Calculated properties

Formula  Case  Theory  Remark  Common logarithm of the gas pressure p (bar) at 25 °C  Common logarithm of the gas pressure p (bar) at 100 °C  Common logarithm of the gas pressure p (bar) at 400 °C
single O atom inserted into amorphous Pd80Si20  averaged over supercells, half-occupancy condition for the most stable site with an ideal triplet O2 gas  DFT-r2SCAN  not checked against measurements; a learned potential made the glass  -18.6  -13.1  -3.4